Calculated properties

| Compound | Case | Theory | Minimum Ni-Al distance from the solute [Å] | Minimum Ni-Cu distance from the solute [Å] | Bader charge of the Ni solute [e] | Voronoi volume of the Ni solute [Å³] |
|---|---|---|---|---|---|---|
| Ni on a Cu site at the Σ5 (310)[001] symmetric tilt grain boundary of θ-phase CuAl2 | lowest-energy site, one solute atom per 0.91 nm² | r²SCAN | 2.32 | 2.37 | -3.01 | 11.5 |